[rev-vdW-DF2] TS for inward diffusion of O at Al-terminated NiAl(100), O areal density 1.5 × 10¹⁴ cm⁻², lowest-energy subsurface site no deeper than 2.15 Å ↔ lowest-energy site at 2.15–4.3 Å depth: vibrational frequency of O in the fixed host (lower of two modes across the path) = 326 cm⁻¹, vibrational frequency of O in the fixed host (higher of two modes across the path) = 807 cm⁻¹